Q: What does r²SCAN+rVV10 give for KTiVO5 in P21/c?
A: The shear modulus G is 41 GPa and the Young's modulus E is 105 GPa.

Task: estimate the DFT (r2SCAN) result for VBO4 in I4_1/amd.
Answer: shear modulus G 180 GPa and Young's modulus E 445 GPa